DFT results

We ran DFT (r2SCAN) on interstitial H near the interface of SiO2 on relaxed Si0.5Ge0.5(001) (0.3 Å into the Si0.5Ge0.5 from interface 1, bonded to 2 Si at charge +1, bonded to 1 Si at charge -1) (remark: one site in one model; the same calculation in HSE06 missed its lab check) and found that its +1/-1 CTL relative to the Si0.5Ge0.5 VBM is 0.34 eV.